Calculated properties

[DD-RSH-CAM with spin-orbit coupling] rutile germania (#136): computed excess of the least direct gap over the band gap by DD-RSH-CAM = 0.00 eV
[DD-RSH-CAM] lacroixite (NaAl(PO₄)F): computed excess of the least direct gap over the band gap by DD-RSH-CAM = 0.00 eV
[DD-RSH-CAM with spin-orbit coupling] Ag₃BiCl₆ (#148): computed excess of the least direct gap over the band gap by DD-RSH-CAM = 0.16 eV
[DD-RSH-CAM with spin-orbit coupling] Ga₂TeS₂ (#109): computed excess of the least direct gap over the band gap by DD-RSH-CAM = 0.07 eV